## Sr2SnRuO6 in P4/mmm
r2SCAN results
remark: doubtful: it includes the strain energy of another functional's geometry
formation energy per atom: -2.2 eV atom⁻¹

## CaBe2Ge2-type SrPd2Sb2
LAK results
remark: doubtful: it includes the strain energy of another functional's geometry
formation energy per atom: -0.7 eV atom⁻¹

## TiMoAl4 in Amm2
PBEsol results
formation energy per atom: -0.3 eV atom⁻¹

## Cd3SnSe4 in Cmmm
vdW-DF-cx results
remark: doubtful: it includes the strain energy of another functional's geometry
formation energy per atom: -0.5 eV atom⁻¹